crystal  system  functional  remark  result
amorphous multicomponent oxide with In, Ga and Zn cations in a mole ratio of 2:1:1  Zn atom (neighbours O at 1.96, 1.97, 2.00 and 2.04 Å; nearest metal Zn at 2.71 Å; 4.6 Å from the defect) at an O vacancy (charge +1; the missing O was bonded to 2 In and 1 Ga; nearest metals In at 1.9 Å, Ga at 2.2 Å, In at 2.2 Å, Zn at 3.8 Å and In at 3.9 Å)  LAK on r2SCAN geometries  not checked against measurements; a learned potential made the glass; the isotropic part lacks core polarization; this form is never the stable one in HSE06  A_iso(⁶⁷Zn) 4.8 MHz; principal ⁶⁷Zn HFCC (smallest in magnitude) 4.1 MHz; ⁶⁷Zn hyperfine coupling Ayy (intermediate-magnitude principal value) 4.4 MHz; ⁶⁷Zn hyperfine principal value (largest in magnitude) 5.9 MHz
gas-phase addition pathway from MoO2F2 + H2 to Mo(OH)2F2  -  ωB97M-V//ωB97X-D3(BJ)  not checked against measurements  singlet TS enthalpy relative to isolated reactants (T = 298 K) 204.6 kJ mol⁻¹